First-principles data

r²SCAN gives tetragonal Au4CuSc (P4/mmm) a lightness in the CIE L*a*b* color space of 76, a CIE a* of 0.00, a color parameter b* of 1 and a C* value in CIELAB color space of 1.

r²SCAN gives tetragonal Ga4PdY2Zn3 (P-4m2) a lightness in the CIE L*a*b* color space of 80, a CIE a* of -1, a color parameter b* of 3 and a C* value in CIELAB color space of 3.